First-principles data

| Crystal | Space group | Case | Theory | Remark | Result |
|---|---|---|---|---|---|
| gas-phase dissociative ionization e⁻ + ScH(tBu)2 → ScH(tBu)⁺ + tBu + 2 e⁻ | - | - | PBE0-D3(BJ)//ωB97X-D3(BJ) | not checked against measurements | thermochemical threshold energy at 0 K 8.05 eV |
| Hf in place of one Sc atom in the top plane of the Sc-terminated ScSi(010) surface | - | axes c < a < b | RPBE on rescaled rev-vdW-DF2 geometries | the same calculation in rev-vdW-DF2 missed its lab check on pure metals; run without spin, though it may be magnetic; reference state: run without spin, though it may be magnetic | segregation energy (from the like site 4.8 Å deep, negative if this site is favored) 0.69 eV |
| baddeleyite-type HfO$_{2}$ | - | Sr$_{Hf}$–V$_{O}$ pair, at the O site with 3 Hf neighbors (average distance 2.08 Å), spin moment 0 μB in the 0 charge state and 1 μB in the -1 charge state | HISS | - | mass-weighted displacement ΔQ between the charge states (0/-1) 3.59 amu^½ Å; largest displacement of an atom between the charge states (0/-1) 0.34 Å |
| oxygen vacancy near the interface of silicon (001) with Si$_{4}$O$_{5}$N$_{2}$ | - | 1.3 Å into the Si from interface 2, total charge 0, reaction: Si-Si + H2 → Si-H + H-Si | DFT-HSE06 | one path at one site in one model; not checked against measurements | forward barrier 1.05 eV; reverse barrier 1.49 eV; reaction energy (final less initial state) -0.44 eV |
| beta-Ga$_{2}$O$_{3}$ | - | S$_{O}$–H$_{i}$ pair, at the O site with 3 Ga neighbors (average distance 1.91 Å), spin moment 1 μB in the +2 charge state and 0 μB in the +1 charge state | DD-r2SCAN | one charge is never the lowest (negative U); the pair isn't bound at some charges; the host also self-traps holes; such values missed their lab check | vertical emission energy if radiative (hole capture at charge +1) 0.41 eV; vertical photoionization energy (hole release from charge +2) 2.55 eV |
| NiAl | Pm-3m | Cd migration by the vacancy mechanism, on Al's site, paired with a vacancy of Al, rich limits set by the pure elements or spontaneous vacancies, ignoring other compounds | DFT-r2SCAN | this method missed its lab check; an upper bound; diffusion in real samples may be far faster | activation energy of diffusion with equilibrium vacancies (Ni-rich) 2.90 eV; activation energy of diffusion with equilibrium vacancies (Al-rich) 3.96 eV |
| cassiterite (SnO$_{2}$) | - | point defect Mo$_{Sn}$, charge 0, spin 1, about C2h symmetry, nucleus: Sn with 6 O at 2.06 to 2.08 Å, 3.2 Å from the atom with the most spin, mean of 2 alike | r2SCAN on HSE06 geometries | - | net spin on the atom (in its Voronoi cell) 0.016 electrons |
| clean (0001) surface of rhenium | - | Si atom (in C3H9Si; bonded to 3 C, and to 3 Re of the surface) of the adsorbed product of the step SiMe3(NMe2) → SiMe3* + NMe2*, adsorbate coverage of 0.95 per nm² | r2SCAN ΔSCF on r2SCAN+rVV10 geometries | not checked against measurements; the product may have lower forms | core-level Si 2p3/2 binding-energy shift (relative to Si bonded to N and 3 C in gaseous SiMe3(NMe2), after adding the adsorbate-free surface's work function) -1.01 eV; initial-state part of the Si 2p3/2 shift (relative to Si bonded to N and 3 C in gaseous SiMe3(NMe2), after adding the adsorbate-free surface's work function) 1.73 eV; final-state (screening) part of the Si 2p3/2 shift (relative to Si bonded to N and 3 C in gaseous SiMe3(NMe2), after adding the adsorbate-free surface's work function) -2.74 eV |
| interstitial B at the coincidence interface of Si-terminated CoSi2(111) with β-Si3N4(0001) | - | one solute atom per 0.49 nm², matched at 4:1 surface cells, rotated by 0°, Si3N4 strained by -1.2% and -1.2% | DFT-PBEsol | not checked against measurements; an idealized interface, with no sites tried inside the Si3N4; it's nearly two separate defects in one place; depends on the coverage, as the cell is narrow | segregation energy from its most stable form, which pushes one Co off its site into an interstice, in bulk CoSi2 (negative if bound) (most stable site) 0.02 eV |
| bare Cu(111) slab | - | one impact of a neutral 25 eV Cl atom, normal incidence, aimed 0.1 Å from the topmost Cu atom, impact parameters 0.10 Å to top-layer Cu and 1.36 Å to Cu lying 2.1 Å below the top, slab temperature 0 K | r2SCAN molecular dynamics | an atom too slow to escape was removed all the same; one trajectory, not a mean | kinetic energy of the atoms that stay (at the run's end, after 529 fs) 3.46 eV; gain in potential energy (at the run's end, after 529 fs) 6.27 eV; energy carried off by the damping that stands for the surrounding solid (at the run's end, after 529 fs) 15.36 eV |
| Cl-for-Si substitution at the CSL interface of tetragonal MoSi$_{2}$(110) and WC-type TaN(0001) (N-terminated) | - | Γ = 1/0.71 atoms/nm², 4:9 interface supercell, twisted by 0.1°, TaN lattice strained 2.8% and 2.5% | DFT-r2SCAN | this method missed its lab check; an idealized interface, with no sites tried inside the TaN; the fracture surfaces are metastable; the host has moments that may be an artifact | Rice-Wang change in the work of separation per solute atom (negative if embrittling) (solute on the MoSi2 fracture surface) -4.44 eV; change in the work of separation per area (solute on the MoSi2 fracture surface) -1.00 J/m² |
| wurtzite AlN | P6$_{3}$mc, No. 186 | point defect Re$_{Al}$, spin state with total moment 1 μB for defect charge -1 and 0 μB for defect charge -2, metastable form of the defect at charge -1 | DFT-HSE06 | such energies were too low in their lab check | vertical emission energy if radiative (electron capture at charge -1) 0.19 eV; vertical photoionization energy (electron release from charge -2) 1.89 eV; vertical emission energy if radiative (hole capture at charge -2) 3.70 eV; vertical photoionization energy (hole release from charge -1) 5.40 eV |